{"compound": "Ca4Ta2O9", "space_group": "P-3c1", "system": "(0001) surface", "method": "r2SCAN", "IE (semilocal DFT) [eV]": 3.89, "electron affinity (semilocal DFT) [eV]": -1.20}
{"compound": "Sc5As2Se", "space_group": "Pnma", "method": "r2SCAN+rVV10", "elongation of the equilibrium crystal shape": 1.06, "Wulff shape flatness": 1.07, "percentage of total facet area from the dominant form in the equilibrium morphology [%]": 37, "weighted surface energy of the Wulff shape [J/m^2]": 1.263, "formation energy of a 5-nanometer particle [eV per atom]": -1.099, "equilibrium morphology sphericity": 0.94}
{"compound": "cubic BaZrO3", "space_group": "Pm-3m, cubic", "method": "r2SCAN (on a learned potential's structures, which DFT didn't relax again where its forces were small, with any size correction from that potential's own relaxations)", "diffusion barrier of interstitial copper along the most favourable path [eV]": 1.256}
{"compound": "Pt6GaGe", "space_group": "I-42m", "method": "r2SCAN", "E_f [eV per atom]": -0.40}
{"compound": "Ru15CuB24 (ruthenium copper boride)", "space_group": "P3m1, trigonal", "method": "r2SCAN", "cell volume per atom [Å³/atom]": 9.3}
{"compound": "TeSe4", "space_group": "Cc, monoclinic", "method": "r2SCAN+rVV10", "net magnetization [Bohr magnetons per atom]": 0.00}
{"compound": "hexagonal Pd2Ge", "space_group": "P-62m, hexagonal", "system": "(11-21)-oriented surface", "method": "RPBE", "γ_surf [J/m^2]": 0.92}
{"compound": "GaNbO4 (gallium niobium oxide)", "space_group": "C2/m, monoclinic", "system": "(60-1)-oriented surface", "method": "r2SCAN", "γ_surf [J/m^2]": 0.97}